Formula & Space group & Case & Theory & Remark & Result \\
\hline
paramontroseite VO2 & Pnma & Si substituting for V, 1 in 8 & r2SCAN & - & density of states within about 0.4 eV of the Fermi level 0.345 states/eV per atom; spin polarisation near the Fermi level 99.81 %; net spin moment of the cell 7 μB; largest spin moment on one atom 0.997 μB \\
RuWO5 & Amm2 & (110) surface, 5.4 Å film & HSE06 & doubtful: it includes the strain energy of another functional's geometry & surface energy 0.34 J/m2 \\
ordered InTe$_{0.25}$Se$_{0.5}$S$_{0.25}$ & Pm, monoclinic & - & LDA & - & calculated gap between filled and empty levels 0.135 eV \\
Rb$_2$TeSe$_2$ & Cc, monoclinic & neutral rubidium monovacancy (7-fold site), 30-atom host supercell & r2SCAN & doubtful: the moment doesn't fit the electron count, so bands are partly filled on this k-mesh & net spin moment of the cell 0.825 μB; largest spin moment on one atom 0.092 μB \\
Eu$_2$CN$_2$Cl$_2$(100) & C2/m, monoclinic & film 9.4 angstroms in thickness & HSE12 & - & calculated band gap 2.49 eV \\
Cs$_2$PdCuCl$_6$ (cesium palladium copper chloride) & I4/mmm, tetragonal & neutral chlorine monovacancy (next to 1 Cu and 1 Pd), 30-atom host supercell & PBEsol & - & density of states within about 0.4 eV of the Fermi level 0.238 states/eV per atom \\
K$_2$PdNiH$_6$ (potassium palladium nickel hydride) & P-3m1, trigonal & neutral interstitial potassium, 30-atom host supercell & HSE06 & - & density of states within about 0.4 eV of the Fermi level 0.094 states/eV per atom \\
ZnInPS & R3m & - & r2SCAN & - & volume 22.9 Å³/atom \\
Rb$_2$LiCrBr$_6$ (rubidium lithium chromium bromide) & P-3m1, trigonal & (10-10) surface, film 18.9 angstroms in thickness & LDA & - & net moment 0.30 μB/atom \\
La$_2$Pt$_3$InSi$_4$ (lanthanum platinum indium silicide) & P-4m2, tetragonal & neutral platinum monovacancy (5-fold site), 30-atom host supercell & r2SCAN+D3(BJ) & - & density of states within about 0.4 eV of the Fermi level 0.334 states/eV per atom \\
ThS2 & Fm-3m & (110) surface, 11.7 Å film & HSE06 & - & calculated smallest direct gap 2.612 eV \\
ScFe$_6$Ge$_4$ (scandium iron germanide) & R-3m, rhombohedral & (0001) surface, film 19.6 angstroms in thickness & r2SCAN+rVV10 & not the ground state; doubtful: it includes the strain energy of another functional's geometry & surface energy 1.84 J/m2 \\
MnAgAl2 & P4/mmm & neutral Mn vacancy, 32-atom cell & r2SCAN & - & mean outward shift of the defect site's first shell of neighbours -0.039 Å; largest shift of a host atom 0.114 Å \\
Ag$_2$MgGeO$_4$(100) & I-4, tetragonal & film 10.0 angstroms in thickness & PBEsol & - & ionization energy 6.05 eV \\
Pd2NiTe2 & Ibam & (010) surface, 22.5 Å film & PBEsol & - & surface energy 0.29 J/m2 \\
YPt2GaSi & P4/nmm & - & PBEsol & - & calculated band gap 0.00 eV \\